{"compound": "rhombohedral CoCu4Al2", "space_group": "R-3m, rhombohedral", "method": "EAM (force field)", "remark": "doubtful: it relaxed to a cell whose proportions differ from the given one's by over 8%", "elastic constant C44 [GPa]": 25.01, "ν_VRH": 0.364, "vL (polycrystal) [km s⁻¹]": 4.328, "isotropic aggregate VS [km s⁻¹]": 2.003, "elastic-constant Debye temperature TD [K]": 285.0}